compound & case & functional & remark & NQCC C_Q for ¹⁷O [MHz] \\
\hline
amorphous InGaZnO4 & O atom (bonded to 2 In, 1 Ga and 1 Zn; 3.39 Å from the defect) at interstitial H (charge -1; as a hydroxyl; nearest metals Zn at 2.5 Å, Ga at 2.6 Å, Ga at 2.6 Å, Zn at 2.7 Å and In at 3.0 Å) & HSE06 on r2SCAN geometries & such values missed their lab check; a learned potential made the glass; it may ionize in a larger cell; metals trap two of the electrons, and in HSE06 such forms are almost never as stable as charge +1; includes a lasting rearrangement of the glass; the sign means little, as η is near 1 & 3.42 \\